Task: estimate the HSE06 ΔSCF on r²SCAN geometries result for a defect pair of the F interstitial and a Cl-on-C substitution (F_i–Cl_C) in 4H-carborundum (P6_3mc, No. 186) (4H polytype, charge +2, on the C site with 4 Si at 1.89 Å, atom: Cl with 4 Si at 2.13 to 2.51 Å and 1 F at 2.25 Å, part of the defect) (remark: such values missed their lab check, which had only other elements).
Answer: Cl 2p core-level binding energy shift relative to substitutional Cl on the C site in charge state +3 -1.18 eV

Task: estimate the r²SCAN ΔSCF result for a defect pair of an O-site vacancy and a Cl-on-O substitution (V_O–Cl_O) in red copper oxide (Pn-3m, No. 224) (charge -1, atom: Cl with 5 Cu at 2.15 to 2.72 Å, part of the defect) (remark: such values missed their lab check, which had only other elements).
Answer: Cl 2p core-level binding energy shift relative to substitutional Cl on the O site in charge state +1 -3.90 eV, Cl 2p BE shift due to initial-state effects, relative to the Cl-on-O defect at q = +1 -3.73 eV and final-state contribution to the Cl 2p core-level shift relative to Cl on the O site in charge state +1 -0.17 eV